DFT results

[r²SCAN] CaCuSi₂ (Cmcm): surface energy of the most stable facet and termination = 0.86 J m⁻², work function of the most stable termination of the lowest-energy surface = 2.92 eV
[band alignment in G0W0 (on r2SCAN's bands)] In₂Ge₂O₇ (indium germanate) (P2₁/c), (010) facet (remark: about 0.5 eV more on a face of like energy): IP (G0W0) = 9.56 eV, E_vac − E_CBM (G0W0, most stable face) = 5.15 eV
[r2SCAN+rVV10] CdSc2Se4 (Fd-3m), neutral Se vacancy, Se-rich: formation energy = 3.1 eV
[r2SCAN+rVV10] Na2AuAs (Cmcm): mass per unit volume = 6.05 g/cm³, decomposition energy (negative if stable) = -78 meV atom⁻¹, atomisation energy per atom = 2.84 eV atom⁻¹
[HSE06] Ba₂O₆SbTb (Fm3̄m) (remark: 4f levels left out): calculated minimum direct band gap = 5.66 eV
[RPA, on RPBE's structures] HfMg₃Rh₄ (P4/mmm), (112) facet, sites: 1: hydrogen adsorption energy in the random phase approximation = -0.78 eV
[HSE06] GeHf₂O₈Zr (I4̄2m): calculated energy band gap = 6.0 eV
[r2SCAN+U, scaled to measurement] CaZn2F6 (Pbcn), ion: Mn2+: Mn²⁺ luminescence energy from r2SCAN+U = 2.075 eV
[HSE06] InSb2S4I (C2/m): calculated energy band gap = 1.4 eV
[RPBE] AsCuGeTe (R3m), (0001) facet: E_surf = 0.2 J m⁻²
[r2SCAN+rVV10] As4S4 (C2/c), (100) surface: E_surf = 0.2 J m⁻²
[r2SCAN+rVV10] tetragonal SrHfO3 (I4/mcm), (001) surface: E_surf = 1.5 J m⁻²